Calculated properties

Formula, Space group, Case, Theory, Remark, Result
In5AlP4Sb2, Pmm2, "neutral P on the In site (next to 2 P and 2 Sb), 24 atoms per supercell", PBEsol, doubtful, net magnetic moment of the simulation cell (spin only) 0.100 μB; largest local magnetic moment (spin contribution) 0.024 μB
Cd4SnGeO8, F-43m, "neutral Sn vacancy defect, 56 atoms per supercell", Hartree-Fock, -, net magnetic moment of the simulation cell (spin only) 4 μB; largest local magnetic moment (spin contribution) 0.908 μB
SrAuBi, P63mc, "neutral Bi vacancy, 24-atom cell", HSE06, doubtful, net magnetic moment of the simulation cell (spin only) 0.000 μB; largest local magnetic moment (spin contribution) 0.000 μB
Ge3Zr2TiO9, P3, "Ga-on-Ge substitution (site 2 of 3), sublattice concentration 1/9", r2SCAN+rVV10, -, net magnetic moment of the simulation cell (spin only) 1 μB; largest local magnetic moment (spin contribution) 0.215 μB
CsCuZrSe3, Cmcm, "Br-on-Se substitution (6-fold site), sublattice concentration 1/18", LDA, doubtful, net magnetic moment of the simulation cell (spin only) 0.000 μB; largest local magnetic moment (spin contribution) 0.000 μB
wolframite-type scandium tantalate, -, "Ir-on-Ta substitution, Ir doping level: 25%", r2SCAN+rVV10, -, net magnetic moment of the simulation cell (spin only) 2 μB; largest local magnetic moment (spin contribution) 0.925 μB
K2ZnSi2O6, C2221, "N-on-O substitution (site 1 of 4), sublattice concentration 1/24", r2SCAN+rVV10, -, net magnetic moment of the simulation cell (spin only) 1 μB; largest local magnetic moment (spin contribution) 0.566 μB
K4AuCuAs2, C2/m, "Sr substituting for K, 1 in 16", r2SCAN+D3(BJ), doubtful, net magnetic moment of the simulation cell (spin only) 0.250 μB; largest local magnetic moment (spin contribution) 0.017 μB
YFBr2, -, "neutral Y vacancy defect in a sheet, 36 atoms per supercell", r2SCAN, -, net magnetic moment of the simulation cell (spin only) 1 μB; largest local magnetic moment (spin contribution) 0.197 μB
Mg2Cd2Zn3O7, R3m, "neutral Cd vacancy (site 2 of 2), 42-atom cell", r2SCAN+rVV10, "doubtful: the moment doesn't fit the electron count, so bands are partly filled on this k-mesh", net magnetic moment of the simulation cell (spin only) 1.752 μB; largest local magnetic moment (spin contribution) 0.470 μB
Ge6SSe4Te, P3m1, "neutral Se on the Ge site (site 6 of 6), 48 atoms per supercell", rev-vdW-DF2, -, net magnetic moment of the simulation cell (spin only) 0.044 μB; largest local magnetic moment (spin contribution) 0.022 μB
Ba3NiO4, R-3c, "Ti-on-Ni substitution, sublattice concentration 1/4", BEEF-vdW, -, net magnetic moment of the simulation cell (spin only) 6 μB
Ti5Ge3, P63/mcm, "Fe-on-Ti substitution (8-fold site), sublattice concentration 1/20", HSE06, doubtful, net magnetic moment of the simulation cell (spin only) 3.388 μB
Tl2ReCl6, Fm-3m, "Pb substituting for Tl, 1 in 8", PBEsol, not the ground state, net magnetic moment of the simulation cell (spin only) 11 μB; largest local magnetic moment (spin contribution) 1.718 μB
Cs2ThCl6, P-3m1, "neutral Cl interstitial, 27 atoms per supercell", r2SCAN, -, net magnetic moment of the simulation cell (spin only) 1 μB; largest local magnetic moment (spin contribution) 0.352 μB
InAl3P4, P-4m2, "neutral In vacancy, 64-atom cell", LDA, -, net magnetic moment of the simulation cell (spin only) 0.950 μB; largest local magnetic moment (spin contribution) 0.072 μB
NaI3O8, P-4, "P-on-O substitution (site 4 of 4), P doping level: 3.12%", LDA, -, net magnetic moment of the simulation cell (spin only) 1 μB; largest local magnetic moment (spin contribution) 0.312 μB
CoNiCu, P4mm, "neutral Co-on-Ni antisite (next to 4 Cu and 8 Ni), 54-atom cell", r2SCAN, doubtful, net magnetic moment of the simulation cell (spin only) 46.27 μB
β-KP2SbSe6, P21, "Sr-on-K substitution, sublattice concentration 1/4", PBEsol, -, net magnetic moment of the simulation cell (spin only) 1 μB; largest local magnetic moment (spin contribution) 0.218 μB
Ir3Ni4, I4/mmm, "neutral Ni on the Ir site (next to 4 Ir and 8 Ni), 35 atoms per supercell", PBEsol, doubtful, net magnetic moment of the simulation cell (spin only) 3.911 μB
CaCdPH, P63mc, "neutral Cd vacancy defect, 32 atoms per supercell", PBEsol, "doubtful: the moment doesn't fit the electron count, so bands are partly filled on this k-mesh", net magnetic moment of the simulation cell (spin only) 0.714 μB; largest local magnetic moment (spin contribution) 0.142 μB
Fr4IrO4, C2/m, "neutral O vacancy defect, 36 atoms per supercell", r2SCAN, not the ground state, net magnetic moment of the simulation cell (spin only) 10 μB; largest local magnetic moment (spin contribution) 1.351 μB
KMnSbCl6, P312, "neutral H interstitial, 27-atom cell", PBEsol, -, net magnetic moment of the simulation cell (spin only) 14 μB; largest local magnetic moment (spin contribution) 4.397 μB
MgCd4Te5, R3m, "Sb substituting for Te (site 4 of 5), 1 in 20", PBEsol, "doubtful: the moment doesn't fit the electron count, so bands are partly filled on this k-mesh", net magnetic moment of the simulation cell (spin only) 0.555 μB; largest local magnetic moment (spin contribution) 0.126 μB